Computed values

Bi (bismuth) (P6<sub>3</sub>/mmc) was studied in rSCAN (remark: doubtful: it includes the strain energy of another functional's geometry), where its structural energy difference relative to the R-3m form equals 231.1 meV atom⁻¹.

TlInS<sub>2</sub> (thallium indium disulfide) (I4/mcm) was studied in DFT (LDA) (remark: doubtful: it includes the strain energy of another functional's geometry), where its structural energy difference relative to the R-3m form equals 38.58 meV atom⁻¹.

tetragonal calcium disilicide was studied in MACE-MPA-0 (machine-learned potential), where its structural energy difference relative to the R-3m form equals 41.37 meV atom⁻¹.